Simulation summary

ordered LaAl₀.₂₅Ga₀.₇₅O₃ (P-1, triclinic)
functional: r²SCAN
ΔHf: -3.13 eV atom⁻¹

Au₄AgPd (C2/m, monoclinic)
functional: PET-MAD-S 1.6 (machine-learned potential)
ΔHf: -0.07 eV atom⁻¹